Computed values

DFT (r2SCAN) run on Ba4ZrMn3O12 (space group R-3m, no. 166) finished: calculated E_g sampled on the k-grid (possibly larger than the full-zone gap, set to 0 when less than 0.1 eV) = 2.36 eV
DFT (r2SCAN) run on Ag3MnF6 (space group R-3, no. 148) finished: calculated E_g sampled on the k-grid (possibly larger than the full-zone gap, set to 0 when less than 0.1 eV) = 0.00 eV
DFT (r2SCAN) run on KSrNiO3 (space group Cmce, no. 64) finished: calculated E_g sampled on the k-grid (possibly larger than the full-zone gap, set to 0 when less than 0.1 eV) = 1.51 eV
PBE+U run on Rb2V6O13 (space group C2/m, no. 12) finished: calculated E_g sampled on the k-grid (possibly larger than the full-zone gap, set to 0 when less than 0.1 eV) = 0.74 eV